Formula	Space group	System	Theory	Mean electron effective mass [m_e]
Ge4SeS3	Pm	-	rev-vdW-DF2	0.27
rhombohedral Li₂TaNbO₆	R-3	+0.8% biaxial strain in the (0001) plane	TPSS	0.61
tetragonal MgSn₂ZnO₄	I4mm	-	PBE+D3(BJ)	0.53
2H-tungsten(IV) selenide	-	+1.5% biaxial strain in the (0001) plane	DFT (r2SCAN)	0.53